According to HSE06, InGa2B2P5 in R3m has a computed band gap of 0.77 eV.
According to PET-OMAD-S (machine-learned potential), MgCdHg2Te4 (magnesium cadmium mercury telluride) in I-42m (remark: without LO-TO splitting) has a highest zone-center phonon of 236 cm⁻¹.
At the HSE06 level, Ag2MgS4Si in P-42m shows a computed smallest direct gap of 2.740 eV.
At the PET-OMAD-S (machine-learned potential) level, BrCaNSr in P2/m shows a bulk modulus of 51 GPa.